Simulation summary

| Compound | Symmetry | Case | Method | Remark | Result |
|---|---|---|---|---|---|
| reaction CH3CH2I* → CH2CH2I* + H* on Ru(0001) precovered with 1.3 COD per nm² | - | 1.59 nm² cell, cod: 1,5-cyclooctadiene | r²SCAN+rVV10//rev-vdW-DF2 | the same calculation in rev-vdW-DF2 missed its lab check on clean surfaces' barriers; any barrier to entering the layer is left out; the saddle is mainly another motion than the bond's breaking; a reactant or product has no intact minimum; further bonds break past the saddle | energy of the activated complex relative to the reactant in the gas phase -1.28 eV |
| gaseous Ti(CH3C(O)O)F3 | - | - | ωB97X-D3(BJ) | - | μ 4.22 D |
| P21/c HfO2 with 3.12% of the cations replaced by Sr and 6.25% by Nb | - | fully relaxed, single Hf29Nb2SrO64 SQS | HSE06 on r²SCAN+rVV10 geometries | not checked against measurements | highest occupied level relative to that of the polar Pca2_1 phase, aligned at the anions -0.02 eV; CBM relative to the polar Pca21 phase's CBM, anion-aligned 0.00 eV |
| decomposition of adsorbed Al(CH3)3 to adsorbed Al(CH3)2 and adsorbed CH3 on Mo(321) with 5.4 preadsorbed Al atoms per nm² | - | simulation cell of 1.11 nm² in the surface plane | RPBE//rev-vdW-DF2 | the barrier may be too low, as DFT didn't follow the whole path; the clean surface's value is doubtful | E_TS(covered) − E_TS(clean), both relative to the gas phase 0.87 eV |
| hydroxylated alpha-phase Al2O3 (0001) with 15.3 × 10¹⁴ bridging OH groups per cm² | - | O atom (in C3H7AlO; bonded to C and Al) of the adsorbed product of the step O-H* + O-AlMe(OiPr)* → (O)2Al(OiPr)* + CH4 (earlier: AlMe2(OiPr) monomer binds at O-H and loses Me as CH4), areal coverage of 0.73 per square nanometer | HSE06 ΔSCF on r²SCAN+rVV10 geometries | its lab check passed, but had no case like this; the product may have lower forms | O 1s CLS relative to the substrate component 0.58 eV |
| HfO2 | Pca21 | C on O's site next to C on O's site, charge -1, spin 1/2, on the O site with 4 Hf at a mean 2.18 Å and the O site with 4 Hf at a mean 2.18 Å, about C1 symmetry, nucleus: Hf with 6 O at 2.05 to 2.27 Å and 1 C at 2.33 Å, 3.56 Å from the atom with the most spin | HSE06 hybrid DFT | hardly checked against measurements for such a metal; the electron may be partly the host's own; the orbital term is left out, and may be large; the isotropic part lacks core polarization | isotropic component of the ¹⁷⁷Hf hyperfine tensor 76.3 MHz; ¹⁷⁷Hf anisotropic hyperfine parameter b (A∥ = a + 2b) 4.15 MHz |
| diamond (C) | - | gold on a lattice site (Au_C), spin magnetic moments of 1 and 2 μB in charge states +2 and +1, respectively | r2SCAN meta-GGA | the spin is unsure; from an extrapolated curve; such values missed their lab check | relaxation energy in charge state +2, from the equilibrium geometry of charge state +1 0.16 eV; dimensionless Huang–Rhys coupling constant S for the defect relaxing in charge state +2 from its charge +1 geometry 5.5 |
| reactant complex (RC) of NiCl2 + (CH3)3CNH2 → Ni((CH3)3CNH)Cl + HCl, a gas-phase protolysis | - | triplet state | r²SCAN-D4//ωB97X-D3(BJ) | not checked against measurements | enthalpy change from the free reactants at 298 K -140.9 kJ/mol |
| unsupported (101) nanosheet comprising 12 cationic layers of orthorhombic Pca21-Hf0.5Zr0.5O2 | - | polarization along c, alternating Hf and Zr planes, 1×2 supercell, 1 O²⁻ moved from the negative to the positive surface per 74 Å² cell | LDA on r²SCAN+rVV10 geometries | not checked against measurements | E_vac(P+ face) − E_vac(P− face) 0.56 eV |
| Ti/Cu(111) (single adatom, B step, triangular microfacet) | - | - | r²SCAN+rVV10 | this method missed its lab check on barriers | E_d on the upper terrace (hop mechanism) 0.020 eV; migration barrier along the step bottom, by hopping 0.245 eV; interlayer hopping barrier E_a, upper step edge → lower terrace 0.793 eV; ΔE_ES for the hopping mechanism, E_TS(descent) − E_TS(terrace) 0.772 eV; downhill exchange barrier at the step, from the upper edge 0.212 eV; ES barrier for descent by exchange, E_saddle(step) − E_saddle(terrace) 0.192 eV |
| amorphous ternary oxide containing indium and gallium in a mole ratio of 3 to 1 | - | In atom (bonded to 6 O at 2.13 to 2.33 Å), undefected host, quenched structure no. 7 | LAK on r²SCAN geometries | such values missed their lab check, which had only other elements; a learned potential made the glass; the sign means little, as η is near 1 | ¹¹⁵In nuclear quadrupole coupling constant (C_Q) 204 MHz |
| amorphous Ga-Zn oxide (Ga:Zn = 1:5) | - | Ga atom (neighbours O at 1.83, 1.84 and 1.86 Å; H at 1.60 Å; nearest metal Zn at 2.89 Å; 1.6 Å from the defect) at an O vacancy holding one H (charge +1; as H on metal; the missing O was bonded to 1 Ga and 3 Zn; nearest metals Ga at 1.8 Å, Zn at 2.0 Å, Zn at 2.5 Å, Zn at 2.7 Å and Ga at 3.2 Å) | HSE06 ΔSCF on r²SCAN geometries | not checked against measurements; a learned potential made the glass; without the cell's charged background, about 0.2 eV higher per unit of positive charge | ΔE_B(Ga 2p) with respect to the pristine-film Ga average 0.45 eV |